{"compound": "pristine W(110) compared with an amorphous Si3N4 surface carrying 4.3 NH2 and 4.3 NH groups per nm²", "system": "initial uptake of bis(ethylbenzene)molybdenum after the inhibitor acetic acid (100 Pa; a layer with a one-molecule gap in each cell wherever it stays), precursor at 10 Pa", "method": "transition-state theory on rev-vdW-DF2//r²SCAN+rVV10 (no better than guessing on published processes)", "remark": "this method missed its lab check on sticking probabilities; first steps on ideal surfaces, not a film's selectivity; one patch of a glass that a learned potential made; the slab has a lower form; this approach missed its lab check on selectivity; uptake on Si3N4 is rough; uptake on W(110) is rough", "log10 of the ratio of the uptake rate on W(110) to that on Si3N4 at 150 °C": -3.2, "log10 of the ratio of the uptake rate on W(110) to that on Si3N4 at 250 °C": -2.6, "log10 of the ratio of the uptake rate on W(110) to that on Si3N4 at 350 °C": -2.2}